compound & symmetry & functional & f-ion valence in the Hubbard-I approximation & VB → f electron transfer energy in the Hubbard-I limit [eV] \\
\hline
LiNpSb2 & No. 129 & the Hubbard-I limit (on PBEsol, with multiplets scaled as the lanthanides' are) & 3 & 3.6 \\